Simulation summary

r2SCAN predicts that a Zn atom (with a share of the trapped electrons; neighbours O at 2.01, 2.01 and 2.06 Å; nearest metal Ga at 2.51 Å; 1.76 Å from the defect) at an O vacancy (charge 0; the missing O was bonded to 1 In, 2 Ga and 1 Zn; nearest metals Ga at 1.7 Å, Zn at 1.8 Å, In at 2.4 Å, Ga at 2.5 Å and Ga at 3.4 Å) in a-InGaZnO₄ (low density, 5.53 g/cc) (remark: such values missed their lab check; a learned potential made the glass) has a ⁶⁷Zn quadrupole coupling constant (C_Q) of 13.1 MHz and a η_Q of 0.83.
harmonic transition-state theory on r2SCAN+rVV10//rev-vdW-DF2 gives CH₂NC(a) → CHNC(a) + H(a) on the Ir(111) facet (remark: the same calculation in rev-vdW-DF2 missed its lab check on barriers) a lg(k_fwd/s⁻¹) at 200 °C of 5.7, a lg(k_fwd/s⁻¹) at 300 °C of 6.8, a lg(k_fwd/s⁻¹) at 400 °C of 7.5 and a log10 of the backward rate constant in site⁻¹ s⁻¹ at 300 °C and unit coverages of 6.8.
r2SCAN+rVV10 predicts that a free-standing (112) film of 8 cation layers cut from tetragonal (P42/nmc) Hf0.5Zr0.5O2 (indexed on a 3.6 × 3.6 × 5.2 Å cell, Hf and Zr in alternate planes, with 2 × (O replaced by 2 F) on each face per 37 Å² cell) (remark: not checked against measurements) has a vertical distance from cation layer 1 to cation layer 2, counted from the surface and averaged over the upper and lower faces of 1.717 Å, a vertical distance from cation layer 2 to cation layer 3, counted from the surface and averaged over the upper and lower faces of 1.918 Å, a vertical distance from cation layer 3 to cation layer 4, counted from the surface and averaged over the upper and lower faces of 1.794 Å and a vertical distance from cation layer 4 to cation layer 5, counted from the surface and averaged over the upper and lower faces of 1.861 Å.
RPBE on r2SCAN geometries predicts that Ru hopping between interstitial positions in WC (tungsten monocarbide) [P6̄m2] (remark: not checked against measurements) has an activation energy for migration within the (001) plane of 0.82 eV, an upper-bound activation energy for migration in three dimensions of 3.48 eV and a highest saddle-point energy along the Ru diffusion path relative to bulk Ru of 11.35 eV.
r2SCAN gives a native Mo interstitial (Moᵢ) in Al₈Mo₃ [C2/m] (beta = 101°) (remark: this method missed its lab check on diffusion in compounds; its lowest form is Mo on Al's site plus Al interstitial; a lower path may exist) an activation energy for migration along [100] of 0.96 eV, a sum of defect formation energy and migration barrier along a, stoichiometric crystal at 300 °C of 6.62 eV, an E_sp − E_unrec (∥ a), saddle point minus unreconstructed defect of 0.67 eV, an activation energy for migration along [010] of 0.83 eV, a b-axis diffusion activation energy, E_f + E_m, stoichiometric crystal at 300 °C of 6.50 eV and an E_TS for migration along [010], with the unreconstructed defect as the energy zero of 0.54 eV.
r2SCAN+rVV10 predicts that NH/Ru(0001), clean surface (not dissociated, surface concentration 0.99E14 cm-2) has a total Bader charge summed over the adsorbate atoms, net of nuclear charge of -0.69 e, a Δφ upon adsorption of -0.30 eV and an absolute Hirshfeld spin moment of the adsorbate of 0.00 μB.
r2SCAN+rVV10 predicts that wurtzite GaN with Sc on 41.7% of the cation sites ((0001) film at +3% biaxial strain, one quasi-random Ga28Sc20N48 cell) (remark: this method missed its lab check) has an ion-clamped dielectric constant perpendicular to c of 6.00 and an ε_∞,∥ of 6.20.
r2SCAN on r2SCAN+rVV10 geometries gives the reaction Hf-O + H2O → Hf-OH + H-O of one molecule with one Hf-O bond in HfO₂ glass (one representative bond, d(Hf–O) = 2.48 Å, forming ∠Hf–O–Hf = 96° and 138°, attacked Hf bound to 7 O, leaving O to 3 Hf) (remark: not checked against measurements; a learned potential made the glass; other bonds change too; the search is unsure in glasses with a metal; includes a lasting rearrangement of the glass) an initial-state energy (molecule next to the bond) referenced to the free gas and the bare glass of 3.02 eV.
r2SCAN+rVV10 predicts that Ge on In's site beside a vacancy of Se in free-standing monolayer InSe has an equilibrium charge state at midgap of 0.00 e.
rev-vdW-DF2 predicts that gaseous InC4H12Sb in the saturated vapor over solid In3(C2H6Sb)3(Me)6 (C2H6Sb has SMILES [CH3][Sb-][CH3]) (crystalline molecular solid, P21/c symmetry, primitive-cell Z = 4) (remark: this method missed its lab check on differences between like compounds; melting and decomposition are ignored; this method overstates metal-organics' vapor pressures, on average over tenfold; a very soft mode may overstate the entropy and pressure; this functional's sublimation energies depend on the pseudopotentials) has a vapour-phase mole fraction at the temperature where the vapour pressure reaches 1 Torr of 0.0029.
rev-vdW-DF2 gives the reaction TiHCpCl2* → TiCpCl2* + H* on Al-terminated Al3Ti(110) (remark: this method puts whole depositions too far uphill) a surface reaction energy ΔE, each adsorbate in its own cell of 0.12 eV.
PBEsol ΔSCF on r2SCAN+rVV10 geometries predicts that an N atom (in C4H13N2Si; bonded to 2 C and Si; one of 2 alike) of reacted SiH(NMe2)3 (split into C4H13N2Si (on O) and C2H6N (on Si)) on dehydrated amorphous SiO₂ with strained, exposed Si sites and 1.4 free OH/nm² (adsorbate coverage of 0.69 per nm²) (remark: its lab check passed, but had no case like this; one small patch, and a learned potential made the glass; the surface is metastable, as it has a lower form; other products may be lower) has a N 1s BE (vs. E_vac of the adsorbate-free surface, one-point calibration to experiment) of 404.27 eV.
scalar-relativistic r2SCAN predicts that an isolated Ne⁰–Al⁰ atom pair (best candidate found for the electronic ground state) has an E_HOMO at R = 0.1 Å of -2.50 eV, an E_HOMO at R = 0.15 Å of -2.49 eV, an E_HOMO at R = 0.2 Å of -7.09 eV, an E_HOMO at R = 0.25 Å of -7.67 eV, an E_HOMO at R = 0.3 Å of -6.89 eV and an E_HOMO at R = 0.35 Å of -6.25 eV.
TASK gives interstitial H near the interface of amorphous HfO2 on monolayer WSe2 (0.4 Å into the monolayer WSe2 from interface 1, bonded to 1 O at charge +1, bonded to 1 Hf at charge -1) (remark: one site in one model; shallow levels aren't counted; its depth differs with its charge) a q_stable at E_F = E_V(monolayer WSe₂) of 1 e and a stable charge state with the Fermi level at the conduction band minimum of monolayer WSe₂ of -1 e.
scalar-relativistic r2SCAN predicts that an isolated Nb⁰–Xe⁰ atom pair (lowest electronic state found, unrestricted calculation) has a ⟨S²⟩ value at R = 1.4 Å of 8.78, a ⟨S²⟩ value at R = 1.5 Å of 8.77, a ⟨S²⟩ value at R = 1.6 Å of 8.76, a ⟨S²⟩ value at R = 1.8 Å of 8.76, a ⟨S²⟩ value at R = 2 Å of 8.76 and a ⟨S²⟩ value at R = 2.2 Å of 8.76.
HSE06-D3(BJ)//r2SCAN+rVV10 predicts that the reaction O-H* + Ru(EtCp)2 → O-Ru(EtCp)* + EtCpH (Ru(EtCp)2 = bis(ethylcyclopentadienyl)ruthenium) at a full inhibitor layer of (dimethylamino)trimethylsilane (bound by SiMe3(NMe2) + H* → SiC3H9* + C2H7N; 2.7 per nm²), less one molecule per cell, on W native oxide, modeled as a-WO₃ with 4.1 OH/nm² (1.46 nm² surface unit cell) (remark: not checked against measurements; one patch of a glass that a learned potential made) has a final-state energy with products adsorbed, relative to reactants at infinite separation of 2.10 eV and an overall energy change of reaction from isolated reactants to isolated products of 1.89 eV.